Calculated properties

| Formula | Space group | Method | Magnetic moment [μB/atom] |
|---|---|---|---|
| Eu2BS3Br | Cc | r²SCAN+rVV10 | 2.00 |
| cubic Cr4FeNaSe8 | F-43m, #216 | DFT (r2SCAN) | 0.50 |